Q: What does PBEsol on r2SCAN+rVV10 geometries give for a free-standing (100) film of 6 cation layers cut from body-centred tetragonal (P42/mnm) GaN (indexed on a 5.5 × 5.5 × 3.2 Å cell, 2×1 cell, with 2 H2O taken up on each face per 35 Å² cell) (remark: not checked against measurements)?
A: The energy with respect to bulk wurtzite (P63mc) and gas-phase H$_2$O at 0 K is 28.7 meV per cation and the energy of the crystal that it was cut from relative to the bulk wurtzite (P63mc) phase is 114.1 meV per cation.

Task: estimate the one-shot HSE06 on r2SCAN+rVV10 orbitals and geometries result for a free-standing (110) film of 10 cation layers cut from zinc blende (F-43m) AlN (4.4 × 4.4 × 4.4 Å cell setting, 2×2 lateral supercell, uptake of 5 H$_2$O per 54 Å² of each surface) (remark: not checked against measurements).
Answer: energy with respect to bulk wurtzite (P63mc) and gas-phase H$_2$O at 0 K -180.9 meV per cation and energy of the crystal that it was cut from relative to the bulk wurtzite (P63mc) phase 51.4 meV per cation